Crystal & Symmetry & Case & Theory & Remark & Result & lab value \\
\hline
Ge$_2$N$_6$ScTi$_2$ & R$\bar{3}$m & spin-orbit: if heavy & r²SCAN & - & phonon-limited resistivity at 300 K along the best direction in r2SCAN, with any correction for spin-orbit coupling 42.02 μΩ cm; ratio of the highest to the lowest resistivity by direction in r2SCAN, with any correction for spin-orbit coupling 224.09; phonon-limited resistivity at 77 K by Ziman's formula in r2SCAN, with any correction for spin-orbit coupling 3.98 μΩ cm; rise of the phonon-limited resistivity with temperature at 300 K in r2SCAN, with any correction for spin-orbit coupling 0.472 % per K; Drude lifetime of the electrons at 300 K in r2SCAN, with any correction for spin-orbit coupling 9.5 fs; plasma energy in r2SCAN, with any correction for spin-orbit coupling 2.86 eV & - \\
RuO2 & P42/mnm & - & HSE06 & - & calculated least direct gap 0.64 eV; density 7.06 g/cm³; energy above competing phases -243 meV/atom & density = 6.97 g/cm³ (tetragonal, relative density) \\
CdF$_5$Lu & C2/c & - & PBE0 & - & calculated least direct gap 7.41 eV; density 5.53 g/cm³; energy above competing phases 46 meV/atom & - \\
MnO$_{15}$Pb$_5$Ti$_4$ & P4 & - & r²SCAN & - & energy of formation -2.36 eV per atom & - \\
(10$\bar{1}$0)-oriented GeRh$_3$Sn$_2$ surface & P$\bar{6}$ & - & r²SCAN & - & surface energy 1.43 J/m² & - \\
NdTiTaO6 & Pna21 & - & r²SCANh & without LO-TO splitting & top optical phonon 871 cm⁻¹ & - \\
CaO$_2$Pt & C2/m & temperature: 300 & Boltzmann equation in PET-MAD, on a structure that the potential relaxed and DFT didn't & - & mean lattice thermal conductivity at 300 K by the Boltzmann equation in a learned potential 21.04 W/(m K); lattice thermal conductivity in its best direction at 300 K by the Boltzmann equation in a learned potential 40.43 W/(m K); lattice thermal conductivity in its worst direction at 300 K by the Boltzmann equation in a learned potential 8.11 W/(m K); ratio of the best direction's lattice thermal conductivity to the worst's at 300 K by the Boltzmann equation in a learned potential 4.98; mean lattice thermal conductivity with one isotope of each element at 300 K by the Boltzmann equation in a learned potential 21.23 W/(m K); mean width of the phonons, as a share of their frequency, at 300 K by the Boltzmann equation in a learned potential 1.54 % & - \\
Bi$_4$Se$_3$ & R$\bar{3}$m & - & HSE06+D3 & - & density 8.87 g/cm³; energy above competing phases 6 meV/atom & - \\